First-principles data

The Cu_i-Zn_Si associate in silicon (most stable geometry for each charge state) was studied in HSE06, where its lowest principal elastic dipole moment at charge -1 and EF = Ev (positive sign: defect expands the lattice) equals 3.7 eV, its intermediate principal value of the force dipole tensor (elastic dipole, positive for dilation of the crystal) in the -1 charge state, EF at the valence band top equals 3.7 eV and its largest principal value of the elastic dipole tensor in charge state -1 with the Fermi level at the VBM (positive for lattice expansion) equals 6.7 eV. The V_O-Si_Hf associate in m-hafnium oxide (most stable geometry for each charge state) was studied in r²SCAN (remark: the supercell may bias an open shell's anisotropy; not checked against measurements), where its lowest principal elastic dipole moment at charge -1 and EF = Ev (positive sign: defect expands the lattice) equals -2.6 eV, its intermediate principal value of the force dipole tensor (elastic dipole, positive for dilation of the crystal) in the -1 charge state, EF at the valence band top equals 3.6 eV and its largest principal value of the elastic dipole tensor in charge state -1 with the Fermi level at the VBM (positive for lattice expansion) equals 9.0 eV.